Calculated properties

According to r²SCAN+U, Hf3W2(PO4)6 [R3, #146] has a maximum on-site magnetic moment of 1.62 μB, a volume magnetization μ0M of 0.00 T and a lowest energy among non-FM spin configurations, referenced to FM of -45 meV per magnetic atom.

At the r²SCAN+rVV10 level, the (11-21) surface of TlBi2 [P6/mmm] shows a γ_surf of 0.47 J/m^2.

At the r2SCAN meta-GGA level, WPd2Ag [P63/mmc, #194] shows a density of 13.39 g/cm^3, a ΔE vs. competing phases of 89 meV per atom, an atomisation energy per atom of 4.74 eV/atom and a density of states at the Fermi level of 0.79 per eV per atom.

According to r2SCAN meta-GGA, LiBa3LaSi2N6 [Cc, #9] has a magnetic moment of 0.00 μB/atom.